{"compound": "orthorhombic HgSnSe", "space_group": "Cmme", "system": "under biaxial strain of +2% in the (001) plane", "method": "r²SCAN+rVV10", "softest optical mode frequency at q = 0 (negative if unstable) [cm^-1]": -66.31}